Calculations on a Ga atom (bonded to 4 O; 3.53 Å from the defect) at an O vacancy holding one H (charge +1; as H on metal; the missing O was bonded to 3 Ga; nearest metals Ga at 1.8 Å, Ga at 2.3 Å, Ga at 3.1 Å, Zn at 3.1 Å and Ga at 3.5 Å) in gallium zinc oxide (amorphous, 5 Ga per 1 Zn) with r²SCAN (remark: not checked against measurements; a learned potential made the glass; without the cell's charged background, about 0.2 eV higher per unit of positive charge; with the core hole its sign may differ) yield an initial-state Ga 1s binding-energy shift (relative to its element's mean in the defect-free film) of 0.15 eV and an initial-state Ga 1s binding-energy shift (relative to the same atom without the defect) of -0.12 eV.

With HSE06 on r2SCAN geometries, we obtain for a Zn atom (bonded to 4 O; 3.74 Å from the defect) at an O vacancy (charge +2; the missing O was bonded to 1 In and 2 Ga; nearest metals Ga at 2.1 Å, Ga at 2.2 Å, In at 2.8 Å, In at 3.4 Å and In at 3.5 Å) in non-crystalline In–Ga–Zn oxide with [In]:[Ga]:[Zn] = 3:1:1 (remark: such values missed their lab check; a learned potential made the glass) a quadrupole coupling C_Q of ⁶⁷Zn of -24.5 MHz.

Calculations on an extra W atom in hydrogenated amorphous silicon carbonitride (SiCN:H) with 21% H (charge +4, Fermi level at mid-gap, mean over cells' lowest sites) with r2SCAN+rVV10 on r2SCAN geometries (remark: not checked against measurements; the glass is a bond-switching model; the guest binds to a flaw of the glass in some cells; the glass settled further in some cells) yield a solution energy (against bulk W) of 6.93 eV and a solution energy (against a free W atom) of -1.42 eV.

Calculations on the etch step (*Si)2(*SiI)SiI + F2(g) → (*Si)2SiIF + *SiIF (F2 breaking the Si-Si dimer bond) on (2×1) Si(100) with one iodine atom chemisorbed on each atom of the surface dimers (simulation cell of 1.18 nm²) with rev-vdW-DF2//r2SCAN+rVV10 (remark: not checked against measurements; a ligand bridges two atoms, which the equation doesn't show; includes the strain of a crowded layer) yield a reaction energy (from the separated reactants to the product) of -5.79 eV.

With r2SCAN on HSE06 geometries, we obtain for the (F_O–Sc_Hf) defect complex in hafnium zirconate (space group Pc) (polar orthorhombic phase, Hf and Zr in alternate (001) planes, charge +1, spin 1/2, on the O site with 2 Hf and 1 Zr at a mean 2.11 Å, about C1 symmetry, nucleus: Zr with 7 O at 2.09 to 2.24 Å, 2.16 Å from the atom with the most spin) (remark: a lower, rearranged state exists) a quadrupole coupling eQVzz/h of ⁹¹Zr of 13.1 MHz and a net spin on the atom (in its Voronoi cell) of -0.014 electrons.

With PBEsol, we obtain for the band of the O-H stretch of weakly hydrogen-bonded OH bonded to Hf and Si (one mode per cell) at the reacting site after the step O-HfI3* + H2S → O-HfI2(SH)* + HI (earlier: HfI4 binds at O-H and loses I as HI) on hydroxylated α-cristobalite SiO2(101) (single silanols, 4.9 OH/nm²) (in-plane cell area of 1.6 nm²) (remark: not checked against measurements; the product may have lower forms) an infrared intensity (per cell, field normal to the surface) of 1.5 km/mol.

With harmonic transition-state theory on RPBE//rev-vdW-DF2, we obtain for the splitting of surface-bound Si3H8 into adsorbed SiH3SiH2SiH2 and one hydrogen adatom on the silicon-terminated (112) face of tetragonal WSi2 precovered with 8.0 chlorine atoms per square nanometer (in-plane cell area 1.24 nm²) (remark: the layer has a lower arrangement that the search missed; the surface itself rearranges; counts from the reactant's rearranged layer; the top may be too high, as its layer is in a higher form than the reactant's; may include a further rebuilding of the surface; any barrier to entering the layer is left out) a log10 of the reaction probability per collision from the gas (300 °C, if the layer doesn't block it) of -22.4.

Calculations on S on N's site next to a vacancy of Al in wurtzite AlN (space group P63mc) (charge 0, spin 1, about Cs symmetry, nucleus: S with 3 Al at 2.25 Å, part of the defect, 2.98 Å from the atom with the most spin) with HSE06 (remark: the isotropic part lacks core polarization) yield an isotropic ³³S hyperfine coupling a of 26.7 MHz and an axial ³³S hyperfine coupling b (A∥ = a + 2b) of 3.17 MHz.

With r²SCAN, we obtain for an O atom (bonded to 4 In; 3.39 Å from the defect) at an O vacancy holding two H (charge +2; as one H on metal and a hydroxyl; the missing O was bonded to 3 In and 1 Ga; nearest metals In at 2.1 Å, Ga at 2.2 Å, In at 2.2 Å, In at 2.5 Å and In at 3.4 Å) in indium gallium oxide (amorphous, 3 In per 1 Ga) (remark: not checked against measurements; a learned potential made the glass; without the cell's charged background, about 0.2 eV higher per unit of positive charge; with the core hole its sign may differ) an initial-state O 1s binding-energy shift (relative to its element's mean in the defect-free film) of -0.05 eV and an initial-state O 1s binding-energy shift (relative to the same atom without the defect) of 0.10 eV.

Calculations on H interstitial in an amorphous Ga-Sn mixed oxide (Ga:Sn = 1:1 by moles of metal) (averaged over sites) with DD-PBE0 (remark: a learned potential made the glass; not checked against measurements; leaves out levels buried in the valence band, so may be too shallow; some of its traps are shallow in r2SCAN, and may ionise in a larger cell) yield a filled Kohn-Sham defect level relative to the conduction band minimum (charge -1, as a hydroxyl beside two trapped electrons) of -1.78 eV.

Calculations on the gas-phase dissociation Ti(OtBu)4⁻ → Ti(OtBu)3 + OtBu⁻ with ωB97M-V//ωB97X-D3(BJ) (remark: not checked against measurements) yield a dissociation energy at 0 K of 2.99 eV.

Calculations on Nb_i in pentatitanium trisilicide (space group P6_3/mcm) with optB86b-vdW on r2SCAN geometries (remark: not checked against measurements; it pushes an atom of Ti off its site) yield a solution energy (against bulk Nb) of 2.68 eV.